DFT results

We ran r²SCAN+rVV10 on a Sn atom (in C2H6NSn; bonded to N, and to 3 O of the surface) of the adsorbed product of the step O-H* + (O)2Sn(NMe2)2* → (O)3Sn(NMe2)* + HNMe2 (earlier: Sn(NMe2)4 binds at O-H and loses NMe2 as HNMe2, then the grafted group loses NMe2 as HNMe2 to another O-H) on SiO2 (amorphous, 4.1 surface OH per nm²) (θ = 0.69 nm⁻²) (remark: one small patch, and a learned potential made the glass; the surface is metastable, as it has a lower form; the product may have lower forms) and found that its internuclear distance of the tin-nitrogen bond is 1.99 Å, its distance from Sn to the nearest surface O atom is 1.98 Å, its longest Sn–O bond length to the surface is 2.00 Å and its z coordinate relative to the highest non-hydrogen atom of the slab without adsorbate is -0.1 Å.